Computed values

Within PBE0-D3(BJ)/SMD//B3LYP-D4, Si–H oxidation in Si(GeH3)F2–H (SiGe model cluster) by HO2⁻(aq) (microsolvated by 3 additional H2O, c(etchant) = 1 mol/L, oxidation in multiple steps) (remark: this method missed its lab check) is found to have a largest free energy barrier at 25 °C measured from the reactants or any preceding on- or off-pathway minimum of 55.9 kJ/mol and a log10 of the Eyring rate constant per bond (s⁻¹) at 25 °C and 1 M etchant of 3.0.